Computed values

With r²SCAN+rVV10, we obtain for TiCl4 adsorbed on a full inhibitor layer of acetic acid (bound by AcOH + OH* → C2H3O2* + H2O; 3.4 per nm²), less one molecule per cell, on amorphous SiO2 surface bearing 4.1 OH groups per nm² (1.45 nm² periodic slab model) (remark: not checked against measurements; one patch of a glass that a learned potential made; the slab has a lower form) a molecular adsorption energy (negative if bound) of -0.86 eV.